Simulation summary

r2SCAN meta-GGA predicts that antiperovskite Tm3InN (remark: metallic, and in good metals electrons carry most of the heat) has a bulk over shear modulus of 1.31, a longitudinal sound speed of 4.49 km/s, a transverse sound speed of 2.76 km/s, a mean sound speed of 3.05 km/s, a Debye temperature of 330 K and a minimum lattice thermal conductivity of 0.74 W/(m K). r2SCAN meta-GGA predicts that GdLu7O12 [I212121] has a mean Bader basin volume (Gd) of 14.9 Å³, a mean Bader basin volume (Lu) of 12.3 Å³ and a mean Bader basin volume (O) of 15.1 Å³. r2SCAN meta-GGA predicts that Ag2GaSn [P4/mmm] has a computed band gap of 0.0 eV. r2SCAN meta-GGA gives Mg2ZnInGa [P21/m] a states at the Fermi level of 0.31 per eV per atom. r2SCAN+rVV10 gives C12H28Cl2CuN4O10 [P-1] a mean Bader charge (N) of -1.12 e, a mean Bader charge (H) of 0.18 e, a mean Bader charge (Cu) of 1.01 e, a mean Bader charge (C) of 0.20 e, a mean Bader charge (O) of -1.07 e and a mean Bader charge (Cl) of 3.30 e. r2SCAN+U+rVV10 gives NiO2 [P63/mmc] a mean electron effective mass of 1.10 m_e. r2SCAN+rVV10 shifted to the HSE06 gap gives CsLuS2 [R-3m] an onset of direct absorption at 1 per μm of 3.75 eV, a computed onset above band gap of 0.79 eV, an onset of direct absorption at 10 per μm of 3.91 eV, a direct absorption at 589 nm of 0.00 per μm and an efficiency of an ideal solar cell 0.5 μm thick by direct absorption of 0.3 %. r2SCAN meta-GGA gives Ba2AgAu2 [P4/mbm] a unscreened plasma energy of free electrons of 2.91 eV, a least unscreened plasma energy over polarisations of 2.80 eV, a lowest plasmon of 8.22 eV, a plasmonic quality −ε1/ε2 at 633 nm of 0.43, a sunlight absorbed by an opaque piece of 46 % and a daylight through a 10 nm film of 43 %. r2SCAN+rVV10 predicts that K5V2S6 [C2/c] has an electrons per atom (filled shells, K 3p) of 6.0, a band centre from the valence band top (filled shells, K 3p) of -14.54 eV, an electrons per atom (filled shells, V 3d) of 3.8, a band centre from the valence band top (filled shells, V 3d) of -2.78 eV, an electrons per atom (filled shells, S 3p) of 4.9 and a band centre from the valence band top (filled shells, S 3p) of -3.25 eV. r2SCAN meta-GGA predicts that Cs3SrCu2(SCN)7 [I-42m] has a r2SCAN gap without the coupling of 3.29 eV. r2SCAN meta-GGA gives Y2Cu4AlSi3 [P-4m2] a plasma frequency of 4.73 eV, a rms Fermi velocity of 6.80 ×10⁵ m/s, a resistivity times mean free path of 15.7 ×10⁻¹⁶ Ω m², a lowest plasma frequency of 4.26 eV, a highest plasma frequency of 4.94 eV and a resistivity times mean free path along best axis of 14.4 ×10⁻¹⁶ Ω m². r2SCAN meta-GGA predicts that Mg8Sn2Si [C2/m] has a field gradient Vzz (Sn) of 13.4 ×10²¹ V/m², a field gradient's asymmetry (Sn) of 0.40, a field gradient Vzz (Si) of 3.25 ×10²¹ V/m² and a field gradient's asymmetry (Si) of 0.27. r2SCAN meta-GGA predicts that AgRuTeO6 [P-31c] has an electron density of states mass of 3.9 m_e, an effective density of conduction states at 300 K of 1.9e+20 per cm³, a distance to the next conduction band of its spin of 0.00 eV, a hole mass of 2.2 m_e, a hole density of states mass of 2.7 m_e and an effective density of valence states at 300 K of 1.1e+20 per cm³. r2SCAN shifted to the HSE06 gap predicts that Ba2MoO5 [Pna21] has a refractive index at 589 nm (along a) of 2.16, a refractive index at 589 nm (along b) of 2.21 and a refractive index at 589 nm (along c) of 2.20. r2SCAN+rVV10 predicts that TaP2NCl12 [C2/c] has an electron density of states mass of 3.4 m_e, an effective density of conduction states at 300 K of 1.6e+20 per cm³, a distance to the next conduction band of 0.00 eV, a hole mass of 14 m_e, a hole density of states mass of 13 m_e and an effective density of valence states at 300 K of 1.2e+21 per cm³. r2SCAN meta-GGA gives Na4Be(NH2)6 [Fdd2] a mean electron effective mass of 0.49 m_e. r2SCAN meta-GGA gives ScMgCu4Sn2 [P4/mmm] a colour CIELAB (L*) of 84, a colour CIELAB (a*) of -4, a colour CIELAB (b*) of 3 and a colour CIELAB (C*) of 5. r2SCAN meta-GGA predicts that calcium nitride bromide [R-3m] has a mean electron effective mass of 0.61 m_e. r2SCAN+rVV10 predicts that C12H8CuN4S2 [C2/c] has a mean Bader charge (Cu) of 1.17 e, a mean Bader charge (C) of 0.26 e, a mean Bader charge (N) of -1.38 e, a mean Bader charge (H) of 0.11 e and a mean Bader charge (S) of 0.19 e. r2SCAN+rVV10 gives CsPa2S5 [Immm] a computed whole band gap of the insulating spin of 1.90 eV. r2SCAN shifted to the HSE06 gap gives GdHoCu2O2Se2 [P4mm] a refractive index at 589 nm (across c) of 2.85 and a refractive index at 589 nm (along c) of 2.72. r2SCAN meta-GGA gives TaFe4Zn [F-43m] a formation energy of 0.0 eV/atom. r2SCAN meta-GGA gives Ca2CuFeO3S [P4/nmm] an electron mass (in the ab plane) of 8.8 m_e. r2SCAN+rVV10 predicts that Ag2MgSnTe4 [I-4] has a field gradient Vzz (Te) of 44.2 ×10²¹ V/m² and a field gradient's asymmetry (Te) of 0.08.